With HSE06, we obtain for α-Mo$_{2}$ZrO$_{8}$ an electronic permittivity of 3.68, a refractive index of 1.92, a birefringence of 0.117, a reflectance below the gap of 0.099 and an electronic polarisability of 19.0 Å³ per formula unit. Calculations on Zr$_{3}$FeF$_{15}$ in #167 with HSE06 yield an electronic permittivity of 2.62, a refractive index of 1.62, a birefringence of 0.001, a reflectance below the gap of 0.056 and an electronic polarisability of 19.1 Å³ per formula unit. With r2SCAN, we obtain for PbK$_{2}$O$_{3}$ in #36 an electronic permittivity of 3.43, an ionic permittivity of 5.09, a refractive index of 1.85, a birefringence of 0.275, a reflectance below the gap of 0.089 and an electronic polarisability of 11.9 Å³ per formula unit. Calculations on BaSi$_{2}$S$_{5}$ in #227 with r2SCAN and r2SCAN+rVV10 (remark: has imaginary modes) yield an electronic permittivity of 4.38, a refractive index of 2.09, a birefringence of 0.000, a reflectance below the gap of 0.125, an electronic polarisability of 25.1 Å³ per formula unit and a highest polar longitudinal frequency of 597 cm-1.